Calculated properties

## Na2ZrCl6 (space group R-3), sheet, 4 layers
rVV10 results
electron affinity (EA): 4.52 eV

## ScSr₂O₃F (space group P4/nmm, #129), (100) surface, 10.1-Å-thick slab
SOGGA results
electron affinity (EA): 1.29 eV

## TlLaSSe (space group R3m, #160), (112̄0) surface, 6.4-Å-thick slab
N12-SX results
electron affinity (EA): 2.40 eV

## ZnHg₂STe₂ (space group P3m1, #156), (112̄0) surface, 6.5-Å-thick slab
PBEsol results
electron affinity (EA): 4.24 eV

## Mg2SiO4 (space group Fddd), (010) surface, 11.6 Å film
HLE17 results
electron affinity (EA): 4.08 eV

## InGaTe2 (space group I4/mcm), (101) surface, 10.4 Å film
HISS results
electron affinity (EA): 4.20 eV

## Bi₃AgO₄Br₂ (space group Amm2, #38), (110) surface, 3.9-Å-thick slab
vdW-DF3-opt1 results
electron affinity (EA): 4.05 eV

## MnPbBr₄ (space group P2/m, #10), 2D sheet, 1-layer
rVV10 results
electron affinity (EA): 4.45 eV

## B3 lithium chloride, (110) surface, 7.7-Å-thick slab
HSE06 results
electron affinity (EA): 1.38 eV

## PbVAsO6 (space group P312), (11-20) surface, 5.0 Å film
r2SCAN+rVV10 results
electron affinity (EA): 5.25 eV

## Li2PdI6 (space group P-31m), sheet, 1 layer
HISS+SOC results
electron affinity (EA): 5.17 eV

## ScY₂LaO₆ (space group Cm, #8), (010) surface, 5.6-Å-thick slab
PBEsol results
electron affinity (EA): 1.46 eV

## Zn₃CdS₂Te₂ (space group P3m1, #156), (112̄0) surface, 8.3-Å-thick slab
HSE06 results
electron affinity (EA): 3.45 eV

## diamond cubic Si (space group Fd-3m), (311) surface, 9.8 Å film, hydrogen-capped
LAK results
electron affinity (EA): 3.38 eV

## AuCs₅Br₄ (space group I4/mmm, #139), (100) surface, 10.2-Å-thick slab
AM05 results
electron affinity (EA): 1.10 eV

## Al₂GaP₂Sb (space group Cm, #8), (010) surface, 8.0-Å-thick slab
HSE12s+SOC results
electron affinity (EA): 4.08 eV